Calculated properties

formula	system	method	result
transition state of the gas-phase ligand exchange Ru(Me-amd)2(CO)2 + BH3 → RuH(Me-amd)(CO)2 + BH2N(C(CH3)(NCH3))(CH3)	singlet path, step 1 of 2; Me-amd: N,N'-dimethylacetamidinate	ωB97X-D3(BJ)	magnitude of the imaginary frequency 220 cm-1; total Hirshfeld charge on the first reactant's atoms 0.41 e
transition state of the gas-phase abstraction Rh(acac)(cod) + H → Rh(cyclo[CH2CH2CHCHCH2CHCHCH])(acac) + H2	doublet path; acac: acetylacetonate, cod: 1,5-cyclooctadiene	ωB97X-D3(BJ)	magnitude of the imaginary frequency 1358 cm-1; total Hirshfeld charge on the first reactant's atoms 0.04 e; net spin population on the first reactant's atoms 0.51
transition state of the gas-phase abstraction Ru(cymene)(tmm) + H → Ru(cyclo[C(CH(CH3)2)CHCHC(CH2)CHCH])(tmm) + H2	doublet path; cymene: p-cymene, tmm: trimethylenemethane	ωB97X-D3(BJ)	magnitude of the imaginary frequency 1512 cm-1; total Hirshfeld charge on the first reactant's atoms 0.04 e; net spin population on the first reactant's atoms 0.54
transition state of the gas-phase ligand exchange Al(CH3CH(CH3)O)(CH3)2 + Si2H6 → AlH(CH3)2 + CH3CH(CH3)OSiH2SiH3	on the singlet surface	ωB97X-D3(BJ)	magnitude of the imaginary frequency 128 cm-1; Al-Si distance (additional bond between the two reactants) 2.78 Å; Al-Si Mayer bond order (additional bond between the two reactants) 0.17; total Hirshfeld charge on the first reactant's atoms 0.09 e
transition state of the gas-phase ligand exchange Co(acac)2 + BH3 → CoH(acac) + BH2OC(CH3)(CHC(CH3)(O))	quartet path, step 1 of 2; acac: acetylacetonate	ωB97X-D3(BJ)	magnitude of the imaginary frequency 116 cm-1; Co-B distance (additional bond between the two reactants) 2.61 Å; Co-B Mayer bond order (additional bond between the two reactants) 0.14; total Hirshfeld charge on the first reactant's atoms 0.29 e; net spin population on the first reactant's atoms 2.95
the transition state of the gas-phase reaction SiCl(CH3)3 + cyclo[OSiH2OSiH2] → Si(CH3)3(OSiH2OSiH2Cl)	singlet path; second reactant: a molecular model of a siloxane ring of two Si; surface modeled: silica	ωB97X-D3(BJ)	magnitude of the imaginary frequency 150 cm-1; total Hirshfeld charge on the first reactant's atoms 0.00 e
the transition state of the gas-phase reaction Si(CH3)3(N(CH3)2) + Si(O)(OSiH3)3 → Si(CH2)(CH3)2(N(CH3)2) + Si(OH)(OSiH3)3	doublet path; second reactant: a molecular model of a non-bridging oxygen, which is an Si-O radical; surface modeled: silica	ωB97X-D3(BJ)	magnitude of the imaginary frequency 388 cm-1; total Hirshfeld charge on the first reactant's atoms 0.17 e; net spin population on the first reactant's atoms 0.32
transition state of the gas-phase oxidative addition Rh(acac)(CO) + NH3 → RhH(acac)(NH2)(CO)	singlet path; acac: acetylacetonate	ωB97X-D3(BJ)	magnitude of the imaginary frequency 888 cm-1; total Hirshfeld charge on the first reactant's atoms 0.12 e
transition-state structure for the Si(CH₃)₃(Si(OSiH₃)₃) + HCl channel of the gas-phase SiCl(CH₃)₃ + SiH(OSiH₃)₃ reaction	singlet path; second reactant: a molecular model of a hydride; surface modeled: silica	ωB97X-D3(BJ)	magnitude of the imaginary frequency 818 cm-1; Si-H distance (additional bond between the two reactants) 1.75 Å; Si-H Mayer bond order (additional bond between the two reactants) 0.28; Cl-Si distance (additional bond between the two reactants) 3.19 Å; Cl-Si Mayer bond order (additional bond between the two reactants) 0.16; total Hirshfeld charge on the first reactant's atoms -0.08 e
the transition state of the gas-phase oxygen transfer Ir(acac)(CO)2 + N2O → IrO(acac)(CO)2 + N2	singlet path, step 1 of 2; acac: acetylacetonate	ωB97X-D3(BJ)	magnitude of the imaginary frequency 739 cm-1; Ir-N distance (additional bond between the two reactants) 3.70 Å; Ir-N Mayer bond order (additional bond between the two reactants) 0.13; total Hirshfeld charge on the first reactant's atoms 0.23 e
transition state of the gas-phase ligand exchange MoH2Cp2 + AlCl3 → MoH2CpCl + AlCpCl2	2-step reaction in the singlet state, step 1	ωB97X-D3(BJ)	magnitude of the imaginary frequency 172 cm-1; total Hirshfeld charge on the first reactant's atoms 0.38 e
transition state of the gas-phase reaction MoO2Br2 + Si(OH)(OSiH3)3 → MoO2(OSi(OSiH3)3)Br + HBr	singlet path; second reactant: a molecular model of a lone silanol; surface modeled: silica	ωB97X-D3(BJ)	magnitude of the imaginary frequency 652 cm-1; total Hirshfeld charge on the first reactant's atoms 0.05 e
transition state of the gas-phase oxidative addition Rh(acac) + Si2H6 → Rh(SiH3)2(acac)	singlet path, step 2 of 2; acac: acetylacetonate	ωB97X-D3(BJ)	magnitude of the imaginary frequency 88 cm-1; Rh-H distance (additional bond between the two reactants) 1.68 Å; Rh-H Mayer bond order (additional bond between the two reactants) 0.45; total Hirshfeld charge on the first reactant's atoms -0.01 e
transition state for the gas-phase ligand-exchange reaction NbBr₅ + Al(CH₃)₃ → Nb(CH₃)Br₄ + Al(CH₃)₂Br	2-step reaction in the singlet state, step 2	ωB97X-D3(BJ)	magnitude of the imaginary frequency 69 cm-1; total Hirshfeld charge on the first reactant's atoms -0.05 e
ZnCl₂ + SiH₄ → Zn(SiH₃)Cl + HCl silylation transition state in the gas phase	on the singlet surface	ωB97X-D3(BJ)	magnitude of the imaginary frequency 1123 cm-1; Zn-H distance (additional bond between the two reactants) 1.76 Å; Zn-H Mayer bond order (additional bond between the two reactants) 0.21; total Hirshfeld charge on the first reactant's atoms -0.05 e
transition state for the gas-phase protolysis reaction SiHCl₃ + CH₃OH → SiHCl₂OCH₃ + HCl	on the singlet surface	ωB97X-D3(BJ)	magnitude of the imaginary frequency 231 cm-1; total Hirshfeld charge on the first reactant's atoms -0.24 e